HSEsol predicts that CaAl2Se4 in I422, tetragonal has a magnetic moment of 0.00 μ_B/atom.

DFT (PBE) gives Nb3IrB3 in Cmcm a magnetic moment of 0.00 μ_B/atom.

r²SCAN+rVV10 predicts that Ba2PtTe in R-3m, rhombohedral has a magnetic moment of 0.00 μ_B/atom.

r²SCAN+U gives La2CoIrO6 in P21/c a magnetic moment of 0.40 μ_B/atom.

r²SCAN+U predicts that MgTiF6 in R-3, rhombohedral has a magnetic moment of 0.00 μ_B/atom.

r2SCAN meta-GGA predicts that nepheline (NaAlSiO4) has a magnetic moment of 0.00 μ_B/atom.

r²SCAN+rVV10 gives Pb3(CO3)2(OH)2 in C2, monoclinic a magnetic moment of 0.00 μ_B/atom.

r²SCAN+rVV10 gives NiMn2VO6 in P1 a magnetic moment of 0.50 μ_B/atom.